First-principles data

| crystal | space group | functional | energy of mixing from Al3PAs2 and Al3PSb2 in the Cm structure [meV/atom] |
|---|---|---|---|
| monoclinic Al6P2SbAs3 | Cm | DFT-PBE | 14.37 |